Within r2SCAN+rVV10, Ba6Mn6Zn6Se17S [Cm] (remark: not the ground state) is found to have a maximum local spin moment of 4.611 Bohr magnetons. The (0001) surface plane of MnFe<sub>2</sub>Ni<sub>2</sub> [R-3m] (8.0 Å film) was studied in HISS, where its maximum local spin moment equals 4.115 Bohr magnetons.